Computed values

1. ordered Ge0.25Si0.75 (space group P-4m2, tetragonal), Te incorporated on the Ge sublattice, alloy with ordered site occupancies: DD-RSH-CAM shortest Te–Si bond length, q = 0 2.60 angstrom, magnitude of the Te displacement from its lattice site for defect charge 0 0.18 angstrom